Simulation summary

According to r2SCAN, the (210) surface plane of rock-salt barium monoxide (outermost layer BaO, subsurface BaO) has a Δz of surface Ba (positive away from the slab center) of -0.08 Å and a Δz of surface O (positive away from the slab center) of -0.31 Å. At the r2SCAN level, the (20-1) surface of KCr5S8 (C2/m) (ending in half a plane of K over CrS) shows a γ_surf of 0.4 J m-2. According to r2SCAN, the (110) surface of Ruddlesden–Popper Sr3Ti2O7 (I4/mmm) (ending in half a plane of O over Sr3Ti2O3, from the bulk band edges) has a valence band maximum below the vacuum level of 6.0 eV. At the r²SCAN+U+rVV10 level, the (100) surface plane of cesium tetrabromomanganate(II) (No. 62) (outermost layer Cs, subsurface 2 Br, Br, Mn and Cs) shows a γ_surf of 0.3 J m-2.